Simulation summary

PBEsol ΔSCF on r²SCAN+rVV10 geometries run on a-SiO2 functionalized with OH at 4.1 groups/nm², F atom (in F4W; bonded to W; one of 4 alike) of the adsorbed product of the step O-H* + O-WF5* → (O)2WF4* + HF (earlier: WF6 binds at O-H and loses F as HF), areal coverage of 0.69 per square nanometer (remark: not checked against measurements; one small patch, and a learned potential made the glass; the surface is metastable, as it has a lower form; the product may have lower forms) finished: core-level F 1s binding-energy shift (relative to F bonded to W in gaseous WF6) = -1.95 eV
HSE06 ΔSCF on r²SCAN geometries run on diamond cubic Si (space group Fd-3m), vacancy of Si next to interstitial F, charge +1, atom: F with 1 Si at 1.66 Å, part of the defect (remark: such values missed their lab check, which had only other elements; one k-point can split like atoms by about 0.3 eV) finished: core-level F 1s binding-energy shift (relative to interstitial F at charge +1) = -2.14 eV
PBEsol ΔSCF on r²SCAN+rVV10 geometries run on a-Al2O3 (7.2 F/nm²), F atom (bonded to Si) of intact adsorbed SiF4, areal coverage of 0.90 per square nanometer (remark: not checked against measurements; one small patch, and a learned potential made the glass; the surface is metastable, as it has a lower form; at best metastable, as a reacted form is lower; a bond of the surface opens) finished: core-level F 1s binding-energy shift (relative to F bonded to Si in gaseous SiF4) = -1.30 eV
PBEsol ΔSCF on r²SCAN geometries run on monoclinic HfO2 (space group P21/c), F in an interstitial position, charge -1, atom: F with 3 Hf at 2.14 to 2.46 Å and 6 O at 2.25 to 2.58 Å, part of the defect (remark: such values missed their lab check, which had only other elements) finished: core-level F 1s binding-energy shift (relative to F on O's site at charge +1) = -2.10 eV